cubic yttrium sesquioxide, Fe substitutional on Y, charge 0, spin 5/2, on the Y site with 6 O at a mean 2.28 Å, about S6 symmetry, nucleus: Y with 6 O at 2.25 to 2.32 Å, 3.44 Å from the atom with the most spin, mean of 6 alike by r2SCAN on HSE06 geometries (remark: hardly checked against measurements for such a metal; the isotropic part lacks core polarization) → isotropic HFCC of ⁸⁹Y -0.77 MHz, axial component b of the ⁸⁹Y hyperfine tensor (where A∥ = a + 2b) -0.13 MHz